optB88-vdW gives GeSn7 (space group P-43m, cubic) (+0.8% uniaxial strain along [110]) a cell volume per atom of 35.1 Å^3/atom.
PBE gives 2H-YCuO2 (space group P63/mmc) (at 3 GPa) (remark: doubtful) an orientationally averaged effective hole mass (harmonic average) of 1.698 m₀.